Computed values

* BaAgGe (Pmma, no. 51): DFT-r2SCAN unscreened plasma energy of free electrons 3.44 eV, least unscreened plasma energy over polarisations 2.58 eV, lowest plasmon 9.46 eV, sunlight absorbed by an opaque piece 56 %, daylight through a 10 nm film 35 %, width of hyperbolic range 0.00 eV
* Nb2CoRh (P4/mmm, no. 123): DFT-r2SCAN interband ε2 (0.5 eV) 74, interband ε2 (0.75 eV) 47, interband ε2 (1 eV) 40, interband ε2 (1.25 eV) 34, interband ε2 (1.5 eV) 30, interband ε2 (2 eV) 30
* CaCo2O4 (Cmcm): r2SCAN+U mean electron effective mass 18.00 m_e
* LaNiCu (C2/m, no. 12): DFT-r2SCAN electrons per atom (filled shells, La 5d) 2.4, band centre from the Fermi level (filled shells, La 5d) -2.29 eV, electrons per atom (filled shells, La 4f) 0.2, band centre from the Fermi level (filled shells, La 4f) -1.80 eV, electrons per atom (filled shells, Ni 3d) 8.9, band centre from the Fermi level (filled shells, Ni 3d) -1.79 eV
* MnCoGa2 (P4/mmm): DFT-r2SCAN electrons per atom (filled shells, Mn 3d) 5.8, band centre from the Fermi level (filled shells, Mn 3d) -2.46 eV, electrons per atom (filled shells, Co 3d) 8.0, band centre from the Fermi level (filled shells, Co 3d) -1.66 eV, electrons per atom (filled shells, Ga 4s) 1.1, band centre from the Fermi level (filled shells, Ga 4s) -7.49 eV
* Co2FeF8 (Fmm2): r2SCAN+U bulk over shear modulus 3.02, longitudinal sound speed 6.17 km/s, transverse sound speed 2.96 km/s, mean sound speed 3.32 km/s, Debye temperature 446 K, minimum lattice thermal conductivity 1.4 W/(m K)
* Te2Br (Cm): r2SCAN+rVV10 electrons per atom (filled shells, Te 5s) 1.9, band centre from the valence band top (filled shells, Te 5s) -11.14 eV, electrons per atom (filled shells, Te 5p) 3.8, band centre from the valence band top (filled shells, Te 5p) -3.00 eV, electrons per atom (filled shells, Br 4p) 5.4, band centre from the valence band top (filled shells, Br 4p) -2.24 eV
* Ba2Rh4Ge5 (Cmcm): DFT-r2SCAN states at the Fermi level 0.23 per eV per atom
* Ba2V4Te3O18 (C2/c, no. 15): DFT-r2SCAN gap slope with pressure -25.0 meV/GPa, calculated gap slope with log volume 0.83 eV, calculated least direct gap slope with log volume 0.70 eV, hydrostatic bulk modulus 33.2 GPa
* La2Pd2Pt (Immm): DFT-r2SCAN calculated band gap with spin-orbit coupling 0.00 eV
* Ca3Au4Zn2In2 (P-3m1): DFT-r2SCAN absorption of a small sphere in water (400 to 700 nm) 18 μm²/μm³, absorption of a small sphere in water (700 to 1350 nm) 6.1 μm²/μm³
* Cs6GaBi3 (P2_1/m, no. 11): r2SCAN+rVV10 nearest neighbours (Ga–Bi) 2.68 Å, nearest neighbours (Cs–Bi) 3.81 Å, nearest neighbours (Cs–Cs) 3.82 Å, nearest neighbours (Cs–Ga) 3.91 Å
* Ba3Ag2Au3 (Cmcm, no. 63): DFT-r2SCAN states at the Fermi level 0.41 per eV per atom
* Ag2Zn7Ga2 (C2/m, no. 12): DFT-r2SCAN plasma frequency 6.91 eV, rms Fermi velocity 10.8 ×10⁵ m/s, resistivity times mean free path 11.9 ×10⁻¹⁶ Ω m², lowest plasma frequency 6.26 eV, highest plasma frequency 8.02 eV, resistivity times mean free path along best axis 9.08 ×10⁻¹⁶ Ω m²
* Rb4In2S5 (P-1): r2SCAN+SOC r2SCAN gap with the coupling 2.61 eV
* C16H19NO4 (P2_1, no. 4): DFT-HSE06 calculated least direct gap 3.89 eV, calculated band gap with spin-orbit coupling 3.89 eV